Q: What does DFT-r2SCAN give for TaTi2YO8 (C2/m, no. 12)?
A: The C11 is 254 GPa, the C12 is 50.2 GPa, the C13 is 4.3 GPa, the C22 is 410 GPa, the C23 is 180 GPa and the C33 is 331 GPa.

Q: What does DFT-r2SCAN give for Sc2RhB6 (Pbam)?
A: The E_form is -0.8 eV atom⁻¹.

Q: What does DFT-r2SCAN give for CeMgSn (Pnma)?
A: The density of states at the Fermi level with spin-orbit coupling is 0.39 per eV per atom.

Q: What does DFT-r2SCAN give for Cu2PtLa8 (C2/m, no. 12)?
A: The C44 is 18.7 GPa, the C55 is 6.3 GPa, the C66 is 23.5 GPa, the C15 is 2.5 GPa, the C25 is -0.1 GPa and the C35 is -3.6 GPa.

Task: estimate the DFT-HSE06 result for PuTl2Te3 (C2/m, no. 12).
Answer: calculated band gap E_g 0.0 eV

Q: What does DFT-r2SCAN give for AlAu2Ag5 (Pbam, no. 55)?
A: The average interband ε₂ between 800 and 2500 nm is 35.

Task: estimate the DFT-HSE06 result for β-Zn2P2O7.
Answer: calculated band gap E_g 5.9 eV

Task: estimate the DFT-r2SCAN result for Sc5ON4 (Immm, no. 71).
Answer: visible light transmission (VLT) through a 10 nm film 93 %, energy width ΔE of the hyperbolic window 0.00 eV and average interband ε₂ between 800 and 2500 nm 3.8

Task: estimate the DFT-r2SCAN result for Sn2GaMg (P4/mmm, no. 123).
Answer: mean atoms-in-molecules (AIM) charge on Mg 1.50 e, mean atoms-in-molecules (AIM) charge on Ga -0.27 e and mean atoms-in-molecules (AIM) charge on Sn -0.62 e

Q: What does DFT-HSE06 give for TiGeSe (P4/nmm)?
A: The calculated band gap E_g is 0.0 eV.

Q: What does DFT-r2SCAN give for LaPtGa (P63/mmc)?
A: The ε_2^inter(0.5 eV) is 74, the ε_2^inter(0.75 eV) is 44, the ε_2^inter(1 eV) is 34, the ε_2^inter(1.25 eV) is 23, the ε_2^inter(1.5 eV) is 16 and the ε_2^inter(2 eV) is 7.8.

Task: estimate the DFT-r2SCAN result for CuPt8Ca3 (R3m, no. 160).
Answer: (ρλ)_max (worst transport axis) 13.8 ×10⁻¹⁶ Ω m²